DFT results

| Crystal | Space group | Functional | Remark | Energy of mixing ΔE_mix (reference states: BaPt2P3 and BaNi2P3, both in space group P21/c) [meV/atom] |
|---|---|---|---|---|
| Ba4Ni7PtP12 | P-1 | WC | doubtful: it includes the strain energy of another functional's geometry | 0.433 |